Simulation summary

Q: What does optB88-vdW give for a (010)-oriented surface of ordered TiSi0.5Ge0.5 (space group P-6m2) (5.2 Å thick film)?
A: The calculated bandgap is 0.00 eV.

Q: What does DFT (PBEsol) give for the neutral P self-interstitial (P(i)) in ordered Al0.75In0.25P (space group P-43m) (periodic cell with 32 atoms) (remark: doubtful)?
A: The net μ_spin per cell is 0.015 Bohr magnetons and the maximum atom-resolved spin moment is 0.001 Bohr magnetons.